* CaIn2Si2 (P4mm): PET-OMat-S (machine-learned potential) bulk modulus B0 42 GPa
* ordered PtNiSi1.5Ge0.5 (I4mm): PET-OMat-S (machine-learned potential) bulk modulus B0 158 GPa